First-principles data

Compound; Symmetry; Case; Theory; Remark; Result
Sn3S2SeTe3; #146; -; BEEF-vdW; -; near-Fermi-level density of states (DOS, window half-width ≈ 0.2 eV) 0.351 states/eV per atom
intermetallic Hf3Ga5; #47; -; MVS; -; near-Fermi-level density of states (DOS, window half-width ≈ 0.2 eV) 0.413 states/eV per atom
intermetallic Hf2Zr4FeSn2; #38; -; PBEsol; -; "near-Fermi-level density of states (DOS, window half-width ≈ 0.2 eV) 1.076 states/eV per atom; Hill-averaged shear modulus GH 54.71 GPa; Young's modulus E in the Hill approximation 142.4 GPa; Poisson's ratio νH in the Hill approximation 0.301; aggregate compressional wave velocity VP 4.591 km/s; transverse wave speed cT in a polycrystalline solid 2.447 km/s"
palladium copper fluoride PdCu2F5; #12; fixed PdAg2F5 cell; r2SCAN; doubtful: the average over energy may be far from the value at the Fermi level itself, and can even change the other way; near-Fermi-level density of states (DOS, window half-width ≈ 0.2 eV) 0.469 states/eV per atom